r2SCAN+U disordered spins gives cubic LiFeO$_2$ [Fd-3m] (transition: Curie) a mean-field Curie temperature from disordered spins of 117 K.